Calculated properties

When Ti5Si3 (P63/mcm) (0.2 at.% excess Ti) is calculated with RPBE + dilute-defect thermodynamics (remark: the same calculation in r2SCAN missed its lab check on diffusion in compounds; a lower path may exist), the E_a = E_f + E_m for diffusion along [001] mediated by Si antisite-vacancy pairs at 300 °C, effective value is 9.32 eV.